DFT results

- Sr2HfSe4 [Pbam]: r2SCAN volumetric mass density 5.601 g/cm^3, ⟨dNN⟩ 2.784 Å, a-axis length 7.667 Å, b lattice parameter 12.46 Å, lattice constant c 4.158 Å, avg. 1NN shell distance (Se site) 2.720 Å
- LiBa2CuAs2 [P-6m2]: PBEsol E_f -0.87 eV per atom
- Ag2Zn4AlSi [P-6m2]: TASK average DOS within approximately ±0.2 eV of the Fermi level 0.267 states/eV per atom
- LaF2I [R-3m]: PBEsol+D3 calculated energy gap 2.93 eV
- BaVNiSb2 [I-4m2]: SevenNet-0 (machine-learned potential) single-crystal elastic constant C11 74.01 GPa, single-crystal elastic constant C12 47.97 GPa, single-crystal elastic constant C13 51.21 GPa, single-crystal elastic constant C33 54.94 GPa, single-crystal elastic constant C44 -6.35 GPa
- stannite Cu2CdSiTe4 [I-42m]: sX-LDA calculated Eg (direct) 1.275 eV
- manganese aluminum [P4/mmm]: r2SCAN (remark: doubtful; without LO-TO splitting) highest optical phonon frequency at Γ 311 1/cm
- greenockite (cadmium sulphide), +1.5% biaxial strain in the (0001) plane: HSE06 calculated energy gap 2.16 eV [experimental value: unstrained CdS (wurtzite, P63mc): band gap = 2.5 eV]
- CsPbInCl6 [P312], -1.6% uniaxial strain along [11-20]: r2SCAN calculated Eg (direct) 4.090 eV
- aluminium arsenate [Cmcm], on the lattice of AlPO4: G0W0+BSE EB of the lowest-lying direct exciton 0.821 eV, lowest bright exciton energy 6.302 eV, index of refraction n at a wavelength of 589 nm accounting for electron-hole attraction 1.738 [experimental value: unstrained AlAsO4 (trigonal, P3121): refractive index = 1.596 (at 589.6 nm)]
- V2Au [C2/m], -1.6% uniaxial strain along [001]: optB86b-vdW average DOS within approximately ±0.2 eV of the Fermi level 1.020 states/eV per atom
- FrKF2 [R-3m], -3.6% biaxial strain in the (0001) plane: HSE06+BSE EB of the lowest-lying direct exciton 0.893 eV, lowest bright exciton energy 6.248 eV, index of refraction n at a wavelength of 589 nm accounting for electron-hole attraction 1.620